First-principles data

* Fe2RuNi2Cu [C2]: HSE06 theoretical band gap 0.0 eV
* 2H-tantalum diselenide [P6₃/mmc], Fe_Ta center, site fraction 1/8: SevenNet-0 (machine-learned potential) (remark: doubtful: it includes the strain energy of another functional's geometry) substitution energy 1.8 eV
* Mo4GaS8 [F-43m]: r2SCAN (remark: doubtful: the cells may differ in a second way, such as a distortion that only some of them made, so their differences needn't come from the stated change) density of states within about 0.4 eV of the Fermi level 0.439 states/eV per atom
* Mg6Ga2N [Fm-3m], (111) surface, 9.9 Å film: r²SCAN+D3(BJ)+SOC theoretical band gap 0.0 eV